Cu(111)/Sn-terminated Zr2SnC(0001) stack by r2SCAN+rVV10 => work of separation 2.62 J m⁻², work of adhesion Wad (at most 2γ_metal) 2.62 J m⁻², angle of contact 66 deg, interfacial spacing d 2.29 Å
Au(111)/C54-type TiSi2(010) stack by r2SCAN+rVV10 => work of separation 2.64 J m⁻², work of adhesion Wad (at most 2γ_metal) 2.45 J m⁻², angle of contact 0 deg, interfacial spacing d 1.62 Å
CdSe(110) (F-43m) on top of InGaAs2(100) (P-4m2) [zincblende (110)], fit 3 by r2SCAN+rVV10 => work of separation 0.50 J m⁻², shortest interatomic distance across the interface 2.44 Å, interface dipole Δ 0.14 eV
NiAl(110) on ReB2(11−20) (rhenium diboride structure) by r2SCAN+rVV10 => work of separation 4.17 J m⁻², work of adhesion Wad (at most 2γ_metal) 4.00 J m⁻², angle of contact 0 deg, interfacial spacing d 1.84 Å
ScPt(110) (Pm-3m) on top of ZnGeN2(010) (Pna21) by r2SCAN+rVV10 (remark: this method failed a lab check: work of separation) => work of separation 3.28 J m⁻²
Sc2Se3(001) (Fddd) on top of Ar(100) (Fm-3m) by r2SCAN+rVV10 => work of separation 0.15 J m⁻², shortest interatomic distance across the interface 3.13 Å, interface dipole Δ 0.65 eV
P6422 TaSi2(10-10) on I-42d CuAlS2(101) by r2SCAN+rVV10 (remark: this method failed a lab check: work of separation) => work of separation 1.80 J m⁻²
YGe3(010) (Cmcm) on top of TaB2(10-12) (P6/mmm) by r2SCAN+rVV10 => work of separation 3.64 J m⁻², shortest interatomic distance across the interface 2.22 Å, work function difference (film minus the substrate) 0.93 eV